Computed values

The (010) surface of NaAlSe2 (space group C2/c) (4.4 Å film) was studied in MS1, where its valence band maximum below the vacuum level equals 6.0 eV.

The (010) facet of orthorhombic ScSbTe3 (space group Pnma, no. 62) (4.2 Å thick layer) was studied in BEEF-vdW, where its valence band maximum below the vacuum level equals 5.6 eV.

Within HISS, the (010) facet of monoclinic HgZnSe2 (space group Cm, no. 8) (4.1 Å thick layer) is found to have a valence band maximum below the vacuum level of 6.4 eV.

Within PBEsol, a (001)-oriented slab of strontium nitride fluoride (around 13 angstroms thick, outermost fluorine swapped out for bromine) is found to have a valence band maximum below the vacuum level of 3.8 eV.

Within LDA, a (010)-oriented slab of cesium selenide (around 10 angstroms thick, outermost cesium swapped out for thallium) is found to have a valence band maximum below the vacuum level of 4.6 eV.

Within HSE06, the (110) facet of cubic RbNa2Bi (space group Fm-3m, no. 225) (8.5 Å thick layer) is found to have a valence band maximum below the vacuum level of 3.3 eV.

Within LAK, the (100) facet of monoclinic PbSn4Se5 (space group C2/m, no. 12) (12.2 Å thick layer) (remark: doubtful: the cells may differ in a second way, such as a distortion that only some of them made, so their differences needn't come from the stated change) is found to have a valence band maximum below the vacuum level of 5.0 eV.

Within LDA, the (100) facet of orthorhombic Ba2PbF6 (space group Immm, no. 71) (8.6 Å thick layer) is found to have a valence band maximum below the vacuum level of 5.9 eV.

Within PBEsol, the (100) facet of monoclinic Sr4SbBr5 (space group C2/m, no. 12) (9.2 Å thick layer) is found to have a valence band maximum below the vacuum level of 3.6 eV.

The (100) facet of monoclinic K2CdSbH (space group P21/m, no. 11) (21.2 Å thick layer) was studied in LDA, where its valence band maximum below the vacuum level equals 1.9 eV.

A 2D slab of hexagonal SbSeCl (space group P63mc, no. 186) (thickness of 2 layers) was studied in SCAN (remark: doubtful), where its valence band maximum below the vacuum level equals 6.8 eV.

Within r2SCAN+D3(BJ)-ATM, the (100) surface of KLiZnTe2 (space group I-4m2) (13.0 Å film) is found to have a valence band maximum below the vacuum level of 4.4 eV.

The (100) facet of tetragonal Ca2CuFeO3Se (space group P4/nmm, no. 129) (7.6 Å thick layer) was studied in HSE06, where its valence band maximum below the vacuum level equals 3.5 eV.

Within HSE06, the (110) facet of tetragonal calcium silicon nitride (space group I-42d, no. 122) (5.5 Å thick layer) is found to have a valence band maximum below the vacuum level of 4.8 eV.

Within HSEsol, the (010) facet of monoclinic SnSi6C (space group Cm, no. 8) (5.5 Å thick layer) is found to have a valence band maximum below the vacuum level of 5.2 eV.

Within HISS, the (11-20) facet of rhombohedral CaHgBr2 (space group R-3m, no. 166) (4.1 Å thick layer) is found to have a valence band maximum below the vacuum level of 6.1 eV.

An I dopant on an At site (2-fold site) in a sheet of LaAt3 (1-in-24 replacement) was studied in PBEsol, where its valence band maximum below the vacuum level equals 5.4 eV.

Within HISS+SOC, a (010)-oriented slab of MgHgS2 (ca. 9 Å thick, in the ordered crystal's own setting, outermost Hg sites occupied by Pb) is found to have a valence band maximum below the vacuum level of 7.1 eV.

Within r2SCAN, a (110) film of CaCuBi (about 9 Å thick, with Sr for the outermost Ca) is found to have a valence band maximum below the vacuum level of 2.7 eV.

Within r2SCAN, the (001) facet of monoclinic calcium metagermanate (space group C2/c, no. 15) (8.0 Å thick layer) is found to have a valence band maximum below the vacuum level of 6.0 eV.

Within LDA, a 2D slab of Ga6Se5S (remark: doubtful) is found to have a valence band maximum below the vacuum level of 5.9 eV.

Within TM, the (100) facet of tetragonal Li2BaAs2 (space group I4/mmm, no. 139) (13.5 Å thick layer) is found to have a valence band maximum below the vacuum level of 2.9 eV.

Within r2SCAN, the (100) facet of orthorhombic KScRu2O6 (space group Imm2, no. 44) (5.6 Å thick layer) is found to have a valence band maximum below the vacuum level of 3.8 eV.

Within r2SCAN+rVV10, the (11-20) facet of trigonal SrMnTeO6 (space group P312, no. 149) (7.6 Å thick layer) is found to have a valence band maximum below the vacuum level of 6.2 eV.